First-principles data

[LDA] rhombohedral BiGaSnTe (R3m): C33 = 52.09 GPa, C44 = 10.61 GPa, ν_VRH = 0.312
[PBEsol] tetragonal TiCo4Ge6 (I-42m): C33 = 268.1 GPa, C44 = 75.63 GPa, ν_VRH = 0.318, speed of sound (longitudinal, polycrystalline) = 5.651 km/s, shear sound speed (polycrystalline) = 2.920 km/s, Debye characteristic temperature from elastic data = 402.0 K
[AM05] CoPtF6 (P-31c): C33 = 107.0 GPa, C44 = 49.17 GPa, largest local magnetic moment (spin contribution) = 2.634 μB, ν_VRH = 0.310
[PBEsol] Sc3NiGa3Ge2 (P-62m): C33 = 190.3 GPa, C44 = 85.78 GPa, ν_VRH = 0.265, speed of sound (longitudinal, polycrystalline) = 5.376 km/s, shear sound speed (polycrystalline) = 3.039 km/s, Debye characteristic temperature from elastic data = 396.0 K
[PBEsol] hexagonal BaAuSn (P63/mmc): C33 = 47.22 GPa, C44 = 16.75 GPa, ν_VRH = 0.343, speed of sound (longitudinal, polycrystalline) = 2.922 km/s, shear sound speed (polycrystalline) = 1.429 km/s, Debye characteristic temperature from elastic data = 152.4 K
[rVV10] In7GaSe5S3 (P3m1): C33 = 40.43 GPa, C44 = 7.96 GPa, ν_VRH = 0.298
[PBEsol] Ta6VFe (I4/mmm): C33 = 310.4 GPa, C44 = 58.03 GPa, ν_VRH = 0.364, speed of sound (longitudinal, polycrystalline) = 4.415 km/s, shear sound speed (polycrystalline) = 2.040 km/s, Debye characteristic temperature from elastic data = 271.2 K
[rev-vdW-DF2] PbSn4STe4 (I4/mmm): C33 = 106.4 GPa, C44 = 11.49 GPa, ν_VRH = 0.261
[r²SCAN] VRu3Te6 (R-3): C33 = 126.5 GPa, C44 = 62.78 GPa, highest zone-center phonon frequency of the computed cell = 222.8 cm^-1, ν_VRH = 0.240, speed of sound (longitudinal, polycrystalline) = 4.335 km/s, shear sound speed (polycrystalline) = 2.535 km/s
[PBEsol] tetragonal YSc2InC (P4/mmm): C33 = 217.6 GPa, C44 = 68.83 GPa, ν_VRH = 0.182, speed of sound (longitudinal, polycrystalline) = 6.280 km/s, shear sound speed (polycrystalline) = 3.913 km/s, Debye characteristic temperature from elastic data = 474.0 K
[PBEsol] hexagonal NbNi3 (P63/mmc): C33 = 408.8 GPa, C44 = 73.51 GPa, highest zone-center phonon frequency of the computed cell = 271.3 cm^-1, ν_VRH = 0.310, speed of sound (longitudinal, polycrystalline) = 6.291 km/s, shear sound speed (polycrystalline) = 3.300 km/s
[r²SCAN] rhombohedral Sc3AlTe6 (R-3): C33 = 77.03 GPa, C44 = 26.67 GPa, mixing enthalpy with respect to R-3 Sc2Te3 and R-3 Al2Te3 = 22.70 meV per atom, ν_VRH = 0.228, speed of sound (longitudinal, polycrystalline) = 3.744 km/s, shear sound speed (polycrystalline) = 2.222 km/s